| Crystal | Space group | Case | Functional | Result |
|---|---|---|---|---|
| Mo₂Ru₃Co₃ | Amm2, no. 38 | - | DFT-r2SCAN | N(E) within ~0.2 eV of E_F 0.772 states/eV per atom |
| HfZrTaSe₆ | P3m1, no. 156 | - | r²SCAN+rVV10 | N(E) within ~0.2 eV of E_F 0.310 states/eV per atom |
| Pt3Cu3Ga2 | Pmmm | on the lattice of Ag3Cu3Ga2 | DFT-HSE06 | N(E) within ~0.2 eV of E_F 0.219 states/eV per atom; G_H 39.08 GPa; Young's modulus (Voigt–Reuss–Hill average) 104.5 GPa; VRH Poisson's ratio 0.337; polycrystalline longitudinal sound velocity 3.539 km/s; speed of sound (shear waves, polycrystal) 1.756 km/s |
| Y₅CoAg₄ | P4/mmm, no. 123 | - | DFT-HSE06 | N(E) within ~0.2 eV of E_F 0.558 states/eV per atom; electron spin polarization in an energy window around E_F 2.98 %; largest local spin magnetic moment μ_spin 1.776 Bohr magnetons |